Simulation summary

When InMg2CaO in P4/mmm, no. 123 is calculated with r²SCAN+D3(BJ) (remark: doubtful: the cell and its end members may not have kept one structure), the enthalpy of mixing ΔH_mix from the Pm-3m end members Ca3InO and Mg3InO is 21.47 meV atom⁻¹.